Relaxed structures from a DFT study of Hf on Al's site in Al4Sb3As (P-43m)

They can include metastable forms and reference structures, such as a clean host or a free molecule. Learned potentials proposed many of the starting structures, and made any amorphous part.

A periodic cell (Al23As6HfSb18, charge +1), relaxed in r2SCAN+rVV10 with forces of up to 0.11 eV/Å left:
48
Lattice="-6.0351 -6.0351 6.0351 -6.0351 6.0351 6.0351 -6.0351 0 -12.0703" pbc="T T T"
Al -7.492 1.44 -7.475
Sb -9.003 -2.954 -6.03
As -6.022 0.024 -6.046
Sb -9.049 3.019 -6.032
Hf -10.667 -4.667 -4.649
Al -7.434 -1.395 -4.556
Al -10.622 1.447 -4.591
Al -4.591 1.461 -4.593
Sb -12.046 -2.961 -2.973
Sb -6.021 -3.01 -3.016
Sb -15.081 0.001 -3.009
Sb -9.047 0.021 -3.015
Sb -3.043 -0.014 -3.045
Sb -12.07 3.02 -3.023
Al -13.494 1.439 -1.451
Al -10.576 -1.397 -1.393
Al -4.591 -1.44 -1.441
Al -7.474 1.463 -1.444
Al -10.641 4.572 -1.426
Sb -9.039 -3.01 0.021
As -12.062 0.023 0.022
As -6.041 0.001 -0.011
Sb -9.05 3.018 0.005
Al -13.49 -1.457 1.433
Al -4.594 1.434 1.427
Al -7.483 4.591 1.441
Al -7.469 -1.433 1.454
Al -10.606 1.455 1.463
Sb -12.057 -3.009 3.025
Sb -6.034 -3.019 3.017
Sb -9.045 -0.001 3.025
Sb -3.02 0.004 3.011
Sb -6.051 2.988 2.983
Sb -15.022 -0.009 3.089
Al -7.534 -4.577 4.536
Al -4.58 4.53 4.533
Al -10.608 -1.442 4.596
Al -4.611 -1.429 4.579
Al -13.46 1.485 4.644
Al -7.482 1.451 4.591
As -6.146 5.92 5.918
Sb -9.049 -3.021 6.043
As -6.035 0.01 6.036
Sb -9.086 2.991 6.026
As -12.057 -0.011 6.051
Al -7.482 -1.433 7.465
Al -10.628 1.436 7.493
Al -7.54 4.535 7.486

A periodic cell (Al23As6HfSb18, charge -1, atomic moments summing to 0.9 μB), relaxed in r2SCAN+rVV10 with forces of up to 0.12 eV/Å left:
48
Lattice="-6.0351 -6.0351 6.0351 -6.0351 6.0351 6.0351 -6.0351 0 -12.0703" pbc="T T T"
Sb -9.027 0.028 -9.062
Al -10.57 -1.42 -7.458
Al -7.445 1.488 -7.498
As -6.008 0.033 -6.062
Sb -9.015 -2.96 -5.978
As -12.057 0.013 -6.024
Sb -9.017 3.021 -6.009
Hf -10.883 -4.764 -4.86
Al -7.424 -1.401 -4.588
Al -10.606 1.455 -4.575
Al -4.589 1.471 -4.612
Al -13.486 -1.433 -4.546
Sb -3.046 0.014 -3.05
Sb -11.995 -2.966 -2.988
Sb -6.029 -3 -2.992
Sb -15.07 0.017 -2.979
Sb -9.033 0.005 -3.007
Sb -12.042 3.02 -2.987
Al -10.561 4.635 -1.466
Al -4.562 -1.454 -1.443
Al -10.61 -1.397 -1.392
Al -13.508 1.485 -1.396
Al -7.469 1.46 -1.443
Sb -9.026 -2.995 0.015
As -12.07 0.031 0.047
As -6.027 -0.013 -0.017
Sb -9.05 3.017 0.009
Al -4.571 1.421 1.408
Al -13.53 -1.397 1.51
Al -7.461 -1.438 1.466
Al -10.62 1.471 1.476
Al -7.484 4.576 1.465
Sb -12.055 -3.009 3.026
Sb -6.003 -2.99 3.038
Sb -9.045 0.006 3.027
Sb -15.097 0.119 3.007
Sb -6.024 2.958 2.974
Al -7.525 -4.545 4.538
Al -4.549 4.495 4.532
Al -10.614 -1.441 4.604
Al -13.494 1.443 4.621
Al -7.47 1.444 4.602
As -6.312 5.741 5.762
Sb -9.037 -2.995 6.052
As -12.071 -0.017 6.067
Sb -9.095 2.954 6.056
Al -10.644 1.411 7.521
Al -7.539 4.495 7.523

A periodic cell (Al23As6HfSb18, charge -3), relaxed in r2SCAN+rVV10 with forces of up to 0.26 eV/Å left:
48
Lattice="-6.0351 -6.0351 6.0351 -6.0351 6.0351 6.0351 -6.0351 0 -12.0703" pbc="T T T"
Al -7.071 -1.14 -10.353
Sb -9.064 0.006 -9.03
Al -7.442 1.456 -7.547
Al -10.566 -1.431 -7.42
As -6.059 -0.057 -6.107
As -12.066 0.018 -6.028
Sb -8.934 2.925 -5.971
Sb -9.15 -3.112 -5.916
Hf -11.199 -5.16 -5.187
Al -4.694 1.442 -4.667
Al -7.494 -1.488 -4.599
Al -10.592 1.425 -4.56
Al -13.469 -1.422 -4.526
Sb -11.966 -3.116 -3.131
Sb -3.115 0.076 -3.091
Sb -6.001 -2.999 -2.968
Sb -15.058 0.02 -3.005
Sb -9.032 -0.021 -2.983
Sb -11.998 2.933 -2.9
Al -10.673 -1.478 -1.467
Al -4.476 -1.465 -1.373
Al -13.553 1.463 -1.377
Al -7.462 1.466 -1.424
Al -10.508 4.561 -1.435
Al -16.404 -1.188 -1.071
Sb -9.076 -2.998 0.018
As -12.099 -0.03 0.044
As -6.012 0.011 -0.006
Sb -8.977 3.019 0.098
Al -7.482 -1.395 1.45
Al -10.63 1.44 1.466
Al -4.623 1.467 1.508
Al -13.552 -1.443 1.554
Al -7.407 4.604 1.575
Sb -15.231 0.07 2.911
Sb -5.991 -2.928 2.984
Sb -12.038 -3.001 3.058
Sb -9.023 0.056 3.068
Sb -5.856 3.133 3.174
Al -7.674 -4.322 4.439
Al -13.609 1.441 4.528
Al -10.644 -1.372 4.635
Al -7.447 1.563 4.638
As -6.75 5.682 5.32
As -12.132 0.053 6.046
Sb -9.122 -2.913 6.115
Sb -8.909 3.12 6.237
Al -10.588 1.467 7.462

A periodic cell (Al23As6HfSb18, charge -3, atomic moments summing to 0.9 μB), relaxed in r2SCAN+rVV10 with forces of up to 0.19 eV/Å left:
48
Lattice="-6.0351 -6.0351 6.0351 -6.0351 6.0351 6.0351 -6.0351 0 -12.0703" pbc="T T T"
Al -7.311 -1.376 -10.431
Sb -9.029 0.054 -9.034
Al -10.554 -1.431 -7.47
Al -7.398 1.485 -7.515
As -6.02 -0.031 -6.041
Sb -8.96 2.946 -5.973
Sb -9.186 -3.105 -5.94
Hf -11.215 -5.204 -5.197
Al -7.515 -1.494 -4.614
Al -10.616 1.416 -4.579
Al -4.571 1.397 -4.564
Al -13.51 -1.432 -4.53
Sb -11.987 -3.112 -3.163
Sb -5.993 -2.987 -2.999
Sb -9.032 -0.005 -2.991
Sb -15.063 0.067 -3.012
Sb -2.893 0.208 -2.895
Sb -11.991 2.96 -2.915
Al -10.68 -1.488 -1.502
Al -4.453 -1.42 -1.459
Al -13.554 1.501 -1.371
Al -7.457 1.488 -1.438
Al -10.519 4.609 -1.439
Al -16.455 -1.41 -1.332
As -6.014 -0.004 -0.054
Sb -9.092 -2.994 0.007
As -12.097 -0.025 0.007
Sb -8.998 3.04 0.078
Al -7.496 -1.391 1.415
Al -10.636 1.443 1.438
Al -4.579 1.432 1.412
Al -13.553 -1.411 1.524
Al -7.467 4.638 1.581
Sb -5.999 -2.899 2.948
Sb -15.203 0.113 2.918
Sb -12.043 -2.994 3.017
Sb -9.034 0.057 3.041
Sb -5.899 3.026 3.039
Al -13.58 1.47 4.545
Al -10.655 -1.379 4.603
Al -7.446 1.532 4.623
Al -7.122 -4.231 4.936
As -6.646 5.367 5.397
As -12.15 0.03 6.034
As -6.037 -0.009 6.032
Sb -9.116 -2.909 6.064
Sb -9.015 3.037 6.171
Al -10.663 1.446 7.468

A periodic cell (Al23As6HfSb18, charge -2, atomic moments summing to 0.5 μB), relaxed in r2SCAN+rVV10 with forces of up to 0.19 eV/Å left:
48
Lattice="-6.0351 -6.0351 6.0351 -6.0351 6.0351 6.0351 -6.0351 0 -12.0703" pbc="T T T"
Sb -9.022 0.034 -9.053
Al -10.559 -1.423 -7.456
Al -7.41 1.492 -7.52
Al -10.513 4.501 -7.495
As -6.011 0.008 -6.06
As -12.06 0.012 -6.03
Sb -8.982 2.988 -6
Sb -9.093 -3.021 -5.948
Hf -11.047 -4.945 -5.037
Al -7.463 -1.432 -4.607
Al -10.603 1.443 -4.576
Al -4.596 1.454 -4.606
Al -13.486 -1.439 -4.544
Al -13.529 4.497 -4.478
Sb -11.969 -3.027 -3.073
Sb -6.012 -2.988 -2.997
Sb -15.064 0.021 -2.986
Sb -9.027 0.005 -2.997
Sb -3.002 0.093 -3.005
Sb -12.02 2.991 -2.948
Al -10.538 4.641 -1.468
Al -10.642 -1.425 -1.438
Al -4.522 -1.442 -1.447
Al -13.535 1.491 -1.375
Al -7.461 1.476 -1.44
Sb -9.054 -2.988 0.014
As -12.081 0.012 0.035
As -6.019 -0.01 -0.034
Sb -9.031 3.031 0.03
Al -7.472 -1.421 1.447
Al -4.569 1.418 1.402
Al -13.548 -1.389 1.518
Al -10.626 1.463 1.46
Al -7.479 4.598 1.506
Sb -12.057 -2.996 3.022
Sb -5.998 -2.95 3.005
Sb -9.042 0.024 3.032
Sb -15.153 0.142 2.951
Sb -5.981 2.971 2.987
Al -7.439 -4.444 4.625
Al -10.638 -1.413 4.604
Al -13.536 1.459 4.586
Al -7.461 1.473 4.609
As -6.457 5.569 5.618
Sb -9.072 -2.956 6.053
As -12.113 0.006 6.055
Sb -9.084 2.961 6.098
Al -10.662 1.407 7.512

A periodic cell (Al23As6HfSb18, charge -2, atomic moments summing to 1.2 μB), relaxed in r2SCAN+rVV10 with forces of up to 0.12 eV/Å left:
48
Lattice="-6.0351 -6.0351 6.0351 -6.0351 6.0351 6.0351 -6.0351 0 -12.0703" pbc="T T T"
Al -7.479 -1.44 -10.533
Sb -9.059 0.04 -9.033
Al -7.448 1.505 -7.501
Al -10.555 -1.442 -7.42
As -6.032 0.015 -6.068
As -12.051 0.006 -6.021
Sb -9.017 3.025 -5.998
Sb -9.068 -3.044 -5.934
Hf -10.935 -4.939 -4.887
Al -7.463 -1.427 -4.614
Al -10.605 1.456 -4.573
Al -4.613 1.462 -4.632
Al -13.451 -1.444 -4.528
Sb -3.057 0.032 -3.071
Sb -11.972 -3.038 -3.028
Sb -6.025 -2.994 -2.998
Sb -15.038 0.036 -3.001
Sb -9.033 0.004 -3.009
Sb -12.032 3.02 -2.987
Al -16.569 -1.473 -1.477
Al -10.567 4.623 -1.454
Al -4.542 -1.456 -1.44
Al -10.642 -1.415 -1.432
Al -13.508 1.507 -1.384
Al -7.471 1.465 -1.447
Sb -9.043 -2.983 0.013
As -12.068 0.022 0.037
As -6.025 -0.011 -0.028
Sb -9.04 3.015 0.022
Al -4.583 1.424 1.416
Al -13.527 -1.399 1.509
Al -7.462 -1.428 1.463
Al -10.617 1.46 1.475
Al -7.469 4.582 1.476
Sb -12.047 -3.008 3.027
Sb -5.991 -2.973 3.025
Sb -9.032 0.02 3.043
Sb -15.091 0.084 3.027
Sb -5.99 2.99 2.998
Al -7.549 -4.499 4.509
Al -10.608 -1.436 4.612
Al -13.505 1.46 4.615
Al -7.454 1.471 4.622
As -6.401 5.71 5.645
Sb -9.041 -2.981 6.071
As -12.074 -0.003 6.058
Sb -9.056 3.001 6.1
Al -10.629 1.421 7.506

A periodic cell (Al23As6HfSb18, atomic moments summing to 0.6 μB), relaxed in r2SCAN+rVV10:
48
Lattice="-6.0351 -6.0351 6.0351 -6.0351 6.0351 6.0351 -6.0351 0 -12.0703" pbc="T T T"
Al -7.471 1.455 -7.489
Sb -8.989 -2.91 -6.054
As -6.008 0.026 -6.052
Sb -9.035 3.015 -6.029
Hf -10.702 -4.64 -4.687
Al -13.515 -1.405 -4.576
Al -7.433 -1.388 -4.572
Al -10.616 1.456 -4.584
Al -4.573 1.453 -4.601
Sb -6.035 -3.01 -3.009
Sb -12.063 -2.923 -2.959
Sb -15.099 0.014 -2.997
Sb -9.044 0.019 -3.01
Sb -3.035 -0.015 -3.043
Sb -12.066 3.014 -3.008
Al -4.587 -1.452 -1.445
Al -10.598 -1.391 -1.391
Al -13.508 1.452 -1.43
Al -7.473 1.457 -1.443
Al -10.605 4.574 -1.43
Sb -9.035 -3.008 0.008
As -12.072 0.024 0.039
As -6.033 -0.009 -0.01
Sb -9.053 2.999 0.019
Al -4.58 1.436 1.413
Al -7.483 4.579 1.443
Al -13.491 -1.461 1.472
Al -7.47 -1.445 1.457
Al -10.618 1.453 1.477
Sb -12.039 -3.034 3.025
Sb -6.028 -3.009 3.034
Sb -9.048 -0.006 3.025
Sb -3.006 0.02 2.994
Sb -6.038 2.977 2.976
Sb -15.044 -0.021 3.061
Al -7.525 -4.586 4.546
Al -4.581 4.516 4.537
Al -10.609 -1.452 4.595
Al -4.584 -1.399 4.577
Al -13.495 1.455 4.613
Al -7.484 1.45 4.585
As -6.173 5.879 5.901
Sb -9.033 -3.006 6.045
As -12.068 -0.014 6.044
As -6.035 0.027 6.034
Sb -9.094 2.974 6.033
Al -10.645 1.432 7.502
Al -7.539 4.516 7.488

A periodic cell (Al23As6HfSb18, charge -2, atomic moments summing to 0.5 μB), relaxed in r2SCAN+rVV10 with forces of up to 0.16 eV/Å left:
48
Lattice="-6.0351 -6.0351 6.0351 -6.0351 6.0351 6.0351 -6.0351 0 -12.0703" pbc="T T T"
Sb -9.007 0.045 -9.056
Al -10.554 -1.413 -7.471
Al -7.39 1.486 -7.509
Al -10.489 4.46 -7.51
Sb -9.099 -3.015 -5.955
As -12.058 0.01 -6.03
As -5.995 0.004 -6.039
Sb -8.965 2.971 -5.989
Hf -11.083 -4.941 -5.076
Al -7.465 -1.438 -4.597
Al -10.602 1.436 -4.572
Al -4.571 1.445 -4.572
Al -13.501 -1.425 -4.537
Al -13.529 4.471 -4.461
Sb -11.98 -3.024 -3.083
Sb -6.003 -2.985 -2.995
Sb -15.074 0.036 -2.977
Sb -9.024 0.007 -2.988
Sb -2.946 0.137 -2.944
Sb -12.006 2.984 -2.931
Al -4.505 -1.428 -1.452
Al -10.528 4.648 -1.462
Al -10.642 -1.436 -1.444
Al -13.534 1.493 -1.368
Al -7.458 1.487 -1.435
Sb -9.059 -2.988 0.018
As -12.08 0.006 0.032
As -6.017 -0.007 -0.04
Sb -9.025 3.045 0.04
Al -7.478 -1.41 1.44
Al -4.559 1.418 1.389
Al -13.549 -1.384 1.523
Al -10.624 1.464 1.454
Al -7.484 4.618 1.528
Sb -15.172 0.158 2.933
Sb -12.055 -2.989 3.023
Sb -6.003 -2.93 2.997
Sb -9.042 0.032 3.033
Sb -5.978 2.957 2.973
Al -10.647 -1.397 4.605
Al -13.547 1.466 4.577
Al -7.459 1.478 4.613
Al -7.327 -4.403 4.741
As -6.438 5.491 5.623
Sb -9.081 -2.932 6.051
As -12.128 0.016 6.054
Sb -9.093 2.956 6.102
Al -10.679 1.413 7.515

A periodic cell (Al47As12HfSb36, charge +1), relaxed in r2SCAN+rVV10:
96
Lattice="6.0351 12.0703 6.0351 6.0351 6.0351 -12.0703 -6.0351 12.0703 -6.0351" pbc="T T T"
Al 1.425 16.643 -13.5
As 0.002 12.07 -12.072
Sb 3.019 15.089 -12.069
As 0.002 18.105 -12.058
Sb 3.021 21.128 -12.045
Al 4.574 10.641 -10.645
Al 1.446 13.514 -10.629
Al -1.454 16.651 -10.621
Al 4.584 16.662 -10.622
Al 1.449 19.552 -10.608
Al 4.597 22.703 -10.607
Sb 3.019 12.074 -9.052
Sb 0.006 15.089 -9.056
Sb 6.028 15.089 -9.056
Sb 6.033 27.154 -9.058
Sb 6.025 9.116 -8.984
Sb 3.022 18.105 -9.05
Sb 0.002 21.124 -9.048
Sb 6.038 21.124 -9.049
Sb 3.017 24.143 -9.048
Al 4.57 7.459 -7.461
Al 1.451 10.615 -7.491
Al -1.424 13.493 -7.502
Al 4.59 13.521 -7.483
Al 1.458 16.651 -7.484
Al 7.468 16.658 -7.483
Al 4.588 19.556 -7.481
Al 1.45 22.694 -7.481
Al 7.482 22.695 -7.482
Al 4.587 25.587 -7.48
Al 7.519 10.674 -7.428
Sb 9.017 15.059 -6.051
Sb 3.018 3.017 -6.037
As 0 6.034 -6.034
Sb 3.015 9.053 -6.031
As 0.014 12.069 -6.035
As 6.024 12.079 -6.016
Sb 3.024 15.088 -6.035
Sb -2.945 15.152 -6.047
As 0.021 18.114 -6.048
As 6.032 18.106 -6.035
Sb 3.024 21.131 -6.038
Sb 9.048 21.118 -6.034
Al 1.442 7.479 -4.591
Al -1.429 10.608 -4.612
Al 4.588 10.616 -4.58
Hf -4.644 13.469 -4.648
Al 1.464 13.517 -4.587
Al 7.47 13.514 -4.568
Al 10.564 16.6 -4.583
Al -1.391 16.71 -4.552
Al 4.59 16.659 -4.585
Al 1.468 19.549 -4.6
Al 7.475 19.551 -4.588
Al 4.593 22.694 -4.591
Sb -0.014 21.094 -3.054
Sb 3.019 6.039 -3.018
Sb 0.002 9.054 -3.017
Sb -2.958 12.064 -2.96
Sb 3.022 12.069 -3.016
Sb 0.026 15.093 -3.015
Sb 6.034 15.096 -3.011
Sb 3.024 18.108 -3.018
Sb 9.048 18.104 -3.021
Sb 6.033 21.122 -3.02
Sb 3.015 24.139 -3.024
Al 1.427 4.606 -1.463
Al -1.454 7.485 -1.455
Al 1.45 10.627 -1.452
Al 1.454 22.636 -1.507
Al 4.589 7.485 -1.447
Al 4.589 13.521 -1.448
Al -1.401 13.559 -1.402
Al 1.464 16.668 -1.44
Al 7.481 16.659 -1.443
Al -1.441 19.554 -1.442
Al 4.592 19.552 -1.449
As 0.001 6.046 0
Sb 3.016 9.053 -0.009
As 0.008 12.066 0.007
As 6.036 12.071 -0.004
Sb 3.022 15.088 0.001
As 0.002 18.105 0.002
Sb 3.014 21.119 -0.003
Al 1.448 7.497 1.446
Al 4.587 10.623 1.432
Al 1.442 13.53 1.441
Al 7.483 13.516 1.439
Al 4.589 16.66 1.446
Al 1.45 19.547 1.449
Sb 3.018 6.053 3.017
Sb 2.989 12.051 2.987
Sb 6.038 15.083 3.012
Sb 3.018 18.101 3.017
Al 4.531 13.524 4.53
As 5.925 11.958 5.925

A periodic cell (Al47As12HfSb36, atomic moments summing to 0.5 μB), relaxed in r2SCAN+rVV10:
96
Lattice="6.0351 12.0703 6.0351 6.0351 6.0351 -12.0703 -6.0351 12.0703 -6.0351" pbc="T T T"
Hf 1.378 19.444 -16.724
Sb -0.001 15.103 -15.099
Al 1.434 16.663 -13.504
Sb 3.017 9.055 -12.072
Sb 3.015 15.087 -12.076
As -0.006 18.115 -12.066
Sb 3.016 21.138 -12.065
Al 4.595 10.625 -10.624
Al 1.454 13.516 -10.636
Al -1.449 16.663 -10.63
Al 4.58 16.664 -10.631
Al 1.446 19.561 -10.624
Al 4.587 22.704 -10.618
Sb 3.021 6.05 -9.05
Sb -0.003 9.061 -9.058
Sb -3.011 12.085 -9.053
Sb 3.013 12.067 -9.063
Sb 0.015 15.092 -9.083
Sb 6.021 15.089 -9.061
Sb 3.021 18.116 -9.059
Sb 6.039 21.133 -9.054
Sb 3.017 24.151 -9.051
Sb 6.036 9.093 -9.002
Al 4.577 7.507 -7.463
Al 1.443 10.629 -7.487
Al 7.489 10.664 -7.457
Al -1.426 13.544 -7.496
Al 4.576 13.518 -7.49
Al 1.452 16.656 -7.502
Al 7.465 16.658 -7.489
Al 4.59 19.563 -7.487
Al 1.447 22.699 -7.486
Al 7.485 22.699 -7.481
Al 4.589 25.602 -7.488
As 0.013 18.11 -6.061
Sb 3.014 3.025 -6.04
Sb -3.028 9.068 -6.039
Sb 2.993 9.059 -6.026
As 0.006 12.081 -6.044
As 6.013 12.077 -6.023
Sb -2.97 15.125 -6.038
Sb 3.016 15.095 -6.042
Sb 9.007 15.058 -6.047
As 6.033 18.112 -6.037
Sb 3.024 21.136 -6.04
As 6.034 24.148 -6.045
Al 1.436 7.484 -4.587
Al -1.435 10.63 -4.605
Al 4.572 10.621 -4.586
Al 1.449 13.526 -4.591
Al 7.457 13.511 -4.575
Al 10.558 16.616 -4.594
Al -1.422 16.696 -4.586
Al 4.586 16.663 -4.59
Al 1.46 19.544 -4.617
Al 7.481 19.558 -4.588
Al 4.59 22.708 -4.59
Sb -0.011 21.092 -3.068
Sb 0.002 3.022 -3.02
Sb -3.019 6.039 -3.021
Sb 3.01 6.036 -3.029
Sb -0.004 9.055 -3.025
Sb 6.032 9.061 -3.022
Sb 3.014 12.081 -3.017
Sb 0.008 15.103 -3.022
Sb 6.033 15.102 -3.013
Sb 3.021 18.116 -3.021
Sb -2.95 12.058 -2.95
Al -1.449 7.488 -1.453
Al 4.582 7.484 -1.462
Al 1.442 10.63 -1.457
Al 1.454 16.669 -1.451
Al -1.448 19.56 -1.451
Al 1.443 22.65 -1.518
Al 1.452 4.593 -1.444
Al -1.411 13.547 -1.414
Al 4.585 13.528 -1.448
Al 7.483 16.673 -1.447
Al 4.584 19.567 -1.449
As 0.001 6.04 -0.003
Sb 3.011 9.053 -0.017
As 0.008 12.073 0.006
As 6.035 12.077 -0.004
Sb 3.019 15.098 0.001
As 0 18.111 -0.002
As 6.028 18.113 -0.004
Al 1.445 7.492 1.443
Al 4.582 10.624 1.427
Al 1.437 13.53 1.435
Al 7.484 13.523 1.444
Al 4.591 16.665 1.448
Al 1.447 19.56 1.446
Sb 3.017 6.049 3.014
Sb 2.978 12.056 2.976
Al 4.525 13.52 4.521
As 5.89 11.937 5.886

A periodic cell (Al23As6HfSb18, charge +1), relaxed in HSE06 with forces of up to 0.19 eV/Å left:
48
Lattice="-6.0351 -6.0351 6.0351 -6.0351 6.0351 6.0351 -6.0351 0 -12.0703" pbc="T T T"
Al -7.504 1.437 -7.47
Sb -8.976 -2.93 -6.064
As -6.024 0.022 -6.041
Sb -9.052 3.022 -6.032
Hf -10.663 -4.656 -4.643
Al -10.617 1.45 -4.585
Al -4.585 1.464 -4.589
Al -7.435 -1.396 -4.544
Sb -15.084 0.002 -3.009
Sb -9.044 0.025 -3.012
Sb -3.044 -0.012 -3.045
Sb -12.067 3.022 -3.025
Sb -12.082 -2.935 -2.949
Al -13.488 1.435 -1.463
Al -10.566 -1.398 -1.396
Al -4.588 -1.443 -1.446
Al -7.475 1.464 -1.446
Al -10.64 4.563 -1.421
Sb -9.036 -3.008 0.023
As -12.057 0.02 0.021
As -6.037 0 -0.009
Sb -9.048 3.015 0.005
Al -13.484 -1.469 1.435
Al -4.592 1.438 1.431
Al -7.489 4.588 1.445
Al -7.472 -1.435 1.459
Al -10.601 1.458 1.468
Sb -12.055 -3.013 3.028
Sb -6.033 -3.02 3.016
Sb -9.046 -0.001 3.024
Sb -3.02 0.006 3.008
Sb -12.053 3.023 3.022
Sb -6.053 2.988 2.983
Sb -15 -0.037 3.109
Al -7.543 -4.573 4.526
Al -4.578 4.521 4.523
Al -10.607 -1.443 4.589
Al -4.612 -1.424 4.567
Al -13.46 1.489 4.644
Al -7.489 1.452 4.583
As -6.157 5.91 5.909
Sb -9.054 -3.021 6.038
As -6.035 0.015 6.035
Sb -9.086 2.989 6.022
As -12.056 -0.012 6.053
Al -7.497 -1.427 7.461
Al -10.623 1.439 7.496
Al -7.55 4.525 7.491

A periodic cell (Al23As6HfSb18, charge -1, net moment 2 μB), relaxed in HSE06:
48
Lattice="-6.0351 -6.0351 6.0351 -6.0351 6.0351 6.0351 -6.0351 0 -12.0703" pbc="T T T"
Sb -9.027 0.029 -9.062
Al -10.566 -1.423 -7.462
Al -7.448 1.491 -7.501
As -6.008 0.033 -6.062
Sb -9.015 -2.96 -5.978
As -12.058 0.013 -6.024
Sb -9.017 3.021 -6.01
Hf -10.879 -4.761 -4.856
Al -7.428 -1.404 -4.584
Al -10.603 1.458 -4.572
Al -4.586 1.473 -4.609
Al -13.489 -1.436 -4.542
Sb -3.046 0.015 -3.05
Sb -11.995 -2.966 -2.988
Sb -6.029 -3 -2.992
Sb -15.07 0.017 -2.979
Sb -9.033 0.006 -3.007
Sb -12.042 3.02 -2.987
Al -10.558 4.632 -1.47
Al -4.559 -1.457 -1.446
Al -10.606 -1.4 -1.396
Al -13.512 1.487 -1.399
Al -7.473 1.463 -1.447
Sb -9.026 -2.994 0.015
As -12.07 0.031 0.047
As -6.027 -0.013 -0.017
Sb -9.05 3.017 0.009
Al -4.568 1.424 1.411
Al -13.534 -1.4 1.514
Al -7.464 -1.441 1.469
Al -10.616 1.474 1.479
Al -7.488 4.573 1.468
Sb -12.055 -3.009 3.026
Sb -6.003 -2.99 3.038
Sb -9.045 0.007 3.027
Sb -15.097 0.119 3.007
Sb -6.024 2.958 2.974
Al -7.529 -4.542 4.535
Al -4.546 4.492 4.528
Al -10.61 -1.444 4.6
Al -13.497 1.446 4.617
Al -7.473 1.446 4.599
As -6.312 5.741 5.762
Sb -9.036 -2.994 6.052
As -12.071 -0.017 6.067
Sb -9.095 2.954 6.056
Al -10.64 1.413 7.524
Al -7.542 4.492 7.526

A periodic cell (Al23As6HfSb18, net moment 1 μB), relaxed in HSE06:
48
Lattice="-6.0351 -6.0351 6.0351 -6.0351 6.0351 6.0351 -6.0351 0 -12.0703" pbc="T T T"
Al -7.475 1.462 -7.488
Sb -8.983 -2.905 -6.055
As -6.005 0.031 -6.054
As -12.067 0.024 -6.034
Sb -9.038 3.016 -6.025
Hf -10.706 -4.635 -4.679
Al -13.524 -1.402 -4.574
Al -7.431 -1.389 -4.573
Al -10.612 1.459 -4.582
Al -4.569 1.458 -4.599
Sb -6.033 -3.006 -3.01
Sb -12.077 -2.909 -2.953
Sb -15.104 0.023 -2.996
Sb -9.043 0.018 -3.012
Sb -3.035 -0.014 -3.042
Sb -12.063 3.014 -3.01
Al -4.584 -1.453 -1.446
Al -10.594 -1.392 -1.393
Al -13.509 1.459 -1.433
Al -7.475 1.458 -1.445
Al -10.601 4.571 -1.431
Sb -9.033 -3.004 0.01
As -12.069 0.027 0.039
As -6.031 -0.006 -0.009
Sb -9.05 2.998 0.02
Al -4.575 1.442 1.414
Al -7.484 4.577 1.446
Al -13.489 -1.465 1.472
Al -7.469 -1.446 1.461
Al -10.613 1.457 1.48
Sb -12.038 -3.033 3.027
Sb -6.027 -3.006 3.037
Sb -9.045 -0.005 3.025
Sb -3.004 0.024 2.991
Sb -6.04 2.975 2.976
Sb -15.033 -0.029 3.068
Al -7.525 -4.584 4.544
Al -4.58 4.513 4.534
Al -10.606 -1.452 4.594
Al -4.576 -1.402 4.574
Al -13.495 1.461 4.611
Al -7.484 1.452 4.586
As -6.174 5.875 5.899
Sb -9.031 -3.005 6.043
As -12.068 -0.012 6.044
Sb -9.093 2.973 6.032
Al -10.648 1.439 7.502
Al -7.541 4.511 7.489

A periodic cell (Al23As6HfSb18, charge -3, net moment 2 μB), relaxed in HSE06 with forces of up to 0.12 eV/Å left:
48
Lattice="-6.0351 -6.0351 6.0351 -6.0351 6.0351 6.0351 -6.0351 0 -12.0703" pbc="T T T"
Al -7.327 -1.389 -10.422
Sb -9.042 0.052 -9.03
Al -10.552 -1.451 -7.455
Al -7.384 1.492 -7.537
As -12.069 -0.009 -6.033
As -6.014 -0.018 -6.042
Sb -8.95 2.943 -5.977
Sb -9.209 -3.121 -5.899
Hf -11.214 -5.207 -5.194
Al -7.519 -1.501 -4.632
Al -10.608 1.422 -4.574
Al -4.553 1.395 -4.56
Al -13.496 -1.455 -4.526
Sb -11.944 -3.127 -3.182
Sb -6.012 -2.984 -2.997
Sb -9.03 -0.023 -2.997
Sb -15.054 0.066 -3.019
Sb -2.881 0.214 -2.881
Sb -11.998 2.952 -2.906
Al -10.689 -1.492 -1.507
Al -4.451 -1.424 -1.468
Al -10.519 4.624 -1.457
Al -13.573 1.507 -1.351
Al -7.464 1.488 -1.448
Al -16.446 -1.419 -1.344
As -6.01 -0.001 -0.06
Sb -9.094 -2.998 -0.007
As -12.092 -0.016 0.015
Sb -9.01 3.041 0.066
Al -7.499 -1.397 1.404
Al -4.58 1.444 1.413
Al -13.566 -1.398 1.53
Al -10.634 1.453 1.452
Al -7.481 4.634 1.583
Sb -6.003 -2.894 2.947
Sb -15.218 0.145 2.904
Sb -12.045 -2.997 3.003
Sb -9.03 0.05 3.041
Sb -5.904 3.034 3.039
Al -13.584 1.458 4.541
Al -10.662 -1.381 4.597
Al -7.445 1.536 4.626
Al -7.109 -4.221 4.949
As -6.629 5.364 5.414
As -12.15 0.03 6.046
Sb -9.118 -2.904 6.058
Sb -9.015 3.043 6.171
Al -10.659 1.454 7.473
